Simulation summary

crystal  space group  case  method  remark  result
the product complex of the gas-phase protolysis Ir(cod)Cp + CH3OH → Ir(CH3O)(cod) + CpH  -  singlet; cod: 1,5-cyclooctadiene  ωB97M-V//ωB97X-D3(BJ)  not checked against measurements  enthalpy at 298 K relative to the separated reactants 87.9 kJ/mol
the reaction NiCp(NO)* → Ni(cyclo[CCHCHCHCH])(NO)* + H* on Al/Ni-terminated NiAl(110) precovered with 4.3 C2H5 per nm²  -  0.94 nm² cell  harmonic transition-state theory on RPBE//rev-vdW-DF2  the layer rearranges into a higher form than its reference, and a lower one may exist; the barrier may be too high, as the path starts above the reactants' lowest state; may be too fast, as any rise to the separated fragments isn't counted; the reactant is unbound in this method, so this means little  log10 of the forward rate constant in s⁻¹ (200 °C) -7.6; log10 of the forward rate constant in s⁻¹ (300 °C) -4.0; log10 of the forward rate constant in s⁻¹ (400 °C) -1.5
TiN(111) with a complete NH monolayer at the would-be N positions  -  Zr atom (in C6H18N3Zr; bonded to 3 N, and to 3 N of the surface) of the adsorbed product of the step N-H* + Zr(NMe2)4 → N-Zr(NMe2)3* + HNMe2, coverage 1.08 per nm²  r2SCAN+rVV10  an idealized termination; the product may have lower forms  shortest bond length Zr-N 2.12 Å; longest bond length Zr-N 2.13 Å; shortest bond length Zr-N (to the surface) 2.21 Å; longest bond length Zr-N (to the surface) 2.49 Å; height above the adsorbate-free surface's top heavy atom 1.7 Å
ordered Hf0.5Zr0.5O2  Pc  C-Ti pair (C(O)–Ti(Hf)), polar orthorhombic phase, Hf and Zr in alternate (001) planes, charge +1, spin 1/2, on the O site with 2 Hf and 1 Zr at a mean 2.11 Å, about C1 symmetry, nucleus: O with 2 Zr at 2.00 to 2.08 Å and 1 Ti at 2.33 Å, 2.64 Å from the atom with the most spin  DD-PBE0 on HSE06 geometries  this charge is never the stable one  isotropic ¹⁷O hyperfine coupling a -12.7 MHz; axial ¹⁷O hyperfine coupling b (A∥ = a + 2b) -4.21 MHz; net spin on the atom (in its Voronoi cell) 0.029 electrons
clean GaP(110) slab  -  reaction Te (adatom) + P (top layer) → Te (top layer) + P (adatom) (incorporation of an adatom), 1.25 nm² cell  r2SCAN+rVV10  charges from the smooth valence density  Bader charge of the Te atom (as an adatom) -0.18 e; Bader charge of the Te atom (in the top layer) -0.49 e
ordered Mg0.5Zn0.5Se  P-4m2  Sb substituting for Zn (Sb(Zn)), an ordered alloy  HSE06  -  lowest stable charge -1 e
InGaZnO4 (R3m) with Ta on 11.1% of the Ga sites (1.4×10²¹ cm⁻³)  -  crystal with Ga and Zn in separate layers, periodic array of neutral dopants, at the undoped r2SCAN lattice, site symmetry m, no spin-orbit coupling  LAK on r2SCAN geometries  not checked against measurements; another form is close in energy, and other methods may prefer it  shift of the valence band edge on doping (aligned at the host's cores) -0.108 eV; spectral weight kept by the valence band edge 91 %; share of the valence band edge on Ta 0.2 %; shift of the conduction band edge on doping (aligned at the host's cores) -0.010 eV; spectral weight kept by the conduction band edge 99 %; share of the conduction band edge on Ta 1.2 %
indium zinc oxide (amorphous, 5 In per 1 Zn)  -  In atom (bonded to 5 O; 3.64 Å from the defect) at an O vacancy holding one H (charge -1; as H on metal; the missing O was bonded to 3 In; nearest metals In at 1.8 Å, In at 2.1 Å, In at 2.4 Å, In at 3.4 Å and In at 3.6 Å)  LAK on r2SCAN geometries  such values missed their lab check, which had only other elements; a learned potential made the glass; it may ionize in a larger cell; metals trap two of the electrons, and in HSE06 such forms are almost never as stable as charge +1; the sign means little, as η is near 1  quadrupole coupling C_Q of ¹¹⁵In -150 MHz
isolated Mn_ad on Cu(110) (biaxial tension, ε = 1.5%)  -  -  transition-state theory on RPBE with r2SCAN+rVV10's prefactor  not checked against measurements; the prefactor is assumed, and may be tenfold off; only a scale, as the barrier is under 3 kT  rate per path of exchange with a surface atom (400 °C) 1.5e+11 s⁻¹
clean AlN(10-10) slab  -  Cl atom (bonded to 2 Al of the surface) of reacted TaCl5 (split into Cl4Ta (on Al and N) and Cl (on Al)), coverage 1.08 per nm²  r2SCAN on r2SCAN+rVV10 geometries  other products may be lower  Bader charge of Cl (ground state) -0.83 e; Bader charge of Cl (with the core hole, counting its charge) -0.05 e; adsorbate's gain of Bader electrons with the core hole (which overstates the charge transfer) 0.14
IGZO  P2/m  W-Zn pair (W(In)–Zn(Ga)), Ga and Zn ordered in rows, charge 0, spin 1, on the In site with 6 O at a mean 2.19 Å, about Cs symmetry, nucleus: Zn with 4 O at 1.93 to 2.05 Å, 3.56 Å from the atom with the most spin, mean of 2 alike  r2SCAN on HSE06 geometries  sensitive to the k-mesh  quadrupole coupling eQVzz/h of ⁶⁷Zn 11.2 MHz; net spin on the atom (in its Voronoi cell) 0.002 electrons
Al(N(CH3)2)(acac) adsorbed on Al/Ru-terminated RuAl(110)  -  acac: acetylacetonate  RPBE//rev-vdW-DF2  the same calculation in rev-vdW-DF2 missed its lab check  formation energy (against Al(s), CH4(g), H2O(g), NH3(g) and H2(g)) 5.84 eV